| crystal | symmetry | system | functional | lowest optical phonon at the zone centre (negative if imaginary) [cm⁻¹] |
|---|---|---|---|---|
| MAX-phase GaTa2C | - | ε_biax = -1.2% in the (0001) plane | HSE | 63.63 |
| YScIn2N4 | P4mm | +2% biaxial strain in the (001) plane, other dimensions held | GGA-PBEsol | -83.41 |
| tritin tetroxide (Sn3O4) | #14 | uniaxial strain ∥ [001]: +2% | rVV10 | 71.40 |
| CsF2 | I4/mmm | +3.6% shear strain between [110] and [001] | PET-OMAD-S (machine-learned potential) | 115.4 |
| LiCa2NSe | P4/mmm | - | PET-MAD-S 1.6+D3(BJ) (machine-learned potential) | 116.2 |
| In2RhSc3 | #123 | - | r²SCAN | 71.66 |
| WTi5 | #2 | - | SevenNet-l3i5 (machine-learned potential) | 66.83 |
| PtBe5 | #216 | strained +3.38% in shear between [001] and [110] | GGA-PBEsol | 266.4 |